compound, system, method, remark, "lg(r/s⁻¹) per free surface site, gas → TS, 1 Torr, 400 °C", "lg(r/s⁻¹) per free surface site, gas → TS, 1 Torr, 600 °C", "lg(r/s⁻¹) per free surface site, gas → TS, 1 Torr, 800 °C", "lg(r/s⁻¹) per free surface site, gas → TS, 1 Torr, 1000 °C"
"H-covered Si(001)-2×1, strained by −1.5% in its plane", "reaction PH3(g) + H* → PH2* + H2(g) (exchange with a surface group; the two bonds swap partners) at a surface Si atom, 2.29 nm² cell", transition-state theory on rev-vdW-DF2//r2SCAN+rVV10, not checked against measurements, -10.9, -7.7, -5.6, -4.2